Crystal	Case	Method	Result
transition structure of the gas-phase Al(CH3)3 + SiF(OH)(OSiH3)2 → Al(OSiF(OSiH3)2)(CH3)2 + CH4 reaction	singlet path; second reactant: a molecular model of a silanol beside a fluoride; surface modeled: silica	ωB97X-D3(BJ)	d(Al–C) of the breaking bond 2.10 Å; order of the breaking aluminum-carbon bond from Mayer analysis 0.74; d(H–O) of the breaking bond 1.14 Å; order of the breaking hydrogen-oxygen bond from Mayer analysis 0.49; Al···O separation in the nascent bond 1.93 Å; Mayer bond order of the forming Al-O bond 0.52
gaseous AlMeI	name: iodo(methyl)aluminium	ωB97X-D3(BJ)	interatomic distance d(Al-C) 1.963 Å; interatomic distance d(Al-I) 2.480 Å; bond angle ∠(C–Al–I) 116 deg
gaseous AlMe2Br	name: bromodimethylaluminium	ωB97X-D3(BJ)	centre-to-ligand Al–C distance 1.942 Å; interatomic distance d(Al-Br) 2.266 Å; smallest ∠(Br–Al–C) 116 deg; largest Br–Al–C bond angle 117 deg; C-Al-C bond angle 127 deg
product-side complex on the gas-phase ligand-exchange pathway from Zn(CH3)2 + AlH3 to ZnH(CH3) + AlH2(CH3)	singlet	ωB97X-D3(BJ)	r(Al–C) for the bond made in the reaction 1.95 Å; Mayer bond order of the Al–C bond formed in the reaction 1.10
gaseous AlMe(OH)2	-	PBE0-D3(BJ)	d(Al-C), centre to ligand 1.938 Å; d(Al-O), centre to ligand 1.694 Å; IAO atomic charge at the Al center 1.40 e; QTAIM charge on the central Al 2.44 e
gaseous Al(hfac)(CH3)2	hfac: hexafluoroacetylacetonate	PBE0-D3(BJ)	center-to-ligand Al-C distance 1.945 Å; center-to-ligand Al-O distance 1.877 Å; IAO atomic charge at the Al center 1.24 e; Bader charge of the central Al atom 2.42 e
transition state of the gas-phase ligand exchange Ru(EtCp)2 + AlCl3 → Ru(EtCp)Cl + Al(EtCp)Cl2	singlet path, step 1 of 2	ωB97X-D3(BJ)	r(Al–C) for the bond made in the reaction 2.01 Å; Mayer bond order of the Al–C bond formed in the reaction 0.75
gaseous AlEt3(thf)	thf: tetrahydrofuran	PBE0-D3(BJ)	d(Al-C), centre to ligand 1.989 Å; d(Al-O), centre to ligand 1.980 Å; IAO atomic charge at the Al center 1.05 e; QTAIM charge on the central Al 2.35 e
reactant complex of the gas-phase ligand exchange Pt(MeCp)(CH3)3 + AlH3 → PtH(CH3)3 + AlH2(MeCp)	singlet	ωB97X-D3(BJ)	r(Al–C) for the bond made in the reaction 2.96 Å; Mayer bond order of the Al–C bond formed in the reaction 0.06
gaseous Al(CF3)	name: (trifluoromethyl)aluminium	ωB97X-D3(BJ)	interatomic distance d(Al-C) 2.094 Å
the transition state of the gas-phase protolysis Al(CH3CH(CH3)O)(CH3)2 + HCOOH → Al(CH3CH(CH3)O)(HCOO)(CH3) + CH4	singlet path	ωB97X-D3(BJ)	d(Al–C) of the breaking bond 2.08 Å; order of the breaking aluminum-carbon bond from Mayer analysis 0.72; d(H–O) of the breaking bond 1.16 Å; order of the breaking hydrogen-oxygen bond from Mayer analysis 0.55; Al···O separation in the nascent bond 1.90 Å; Mayer bond order of the forming Al-O bond 0.63
an intermediate of the gas-phase ligand exchange Rh(CH2CHCHCH2)Cp + Al(CH3)3 → Rh(CH2CHCHCH2)(CH3) + Al(CH3)2Cp	singlet, with both the old and the new bonds	ωB97X-D3(BJ)	r(Al–C) for the bond made in the reaction 2.15 Å; Mayer bond order of the Al–C bond formed in the reaction 0.76